Simulation summary

| formula | space group | case | theory | result |
|---|---|---|---|---|
| CrHfAs2 | P-3m1 | Mo substituting for Hf, 1 in 8 | r2SCAN+rVV10 | D(E) averaged from about 0.4 eV below to about 0.4 eV above E<sub>F</sub> 0.418 states/eV per atom; spin polarization ratio near the Fermi energy -0.38 %; net spin magnetization integrated over the cell 0.189 Bohr magnetons; maximum spin magnetic moment on a single atom 3.120 Bohr magnetons |
| AlPt<sub>5</sub>Mg<sub>4</sub> | P4/mmm, no. 123 | - | LDA | D(E) averaged from about 0.4 eV below to about 0.4 eV above E<sub>F</sub> 0.247 states/eV per atom |
| Hf<sub>3</sub>YN<sub>4</sub> | P6<sub>3</sub>/mmc, no. 194 | neutral missing hafnium atom (v<sub>Hf</sub>) (site 1 of 2), 48-atom cell | r2SCAN-L | D(E) averaged from about 0.4 eV below to about 0.4 eV above E<sub>F</sub> 0.249 states/eV per atom |
| Pt<sub>12</sub>W<sub>2</sub>Mo | I4/m, no. 87 | - | r²SCAN | D(E) averaged from about 0.4 eV below to about 0.4 eV above E<sub>F</sub> 0.808 states/eV per atom; mixing enthalpy with respect to I4/m MoPt<sub>4</sub> and I4/m WPt<sub>4</sub> -0.231 meV/atom |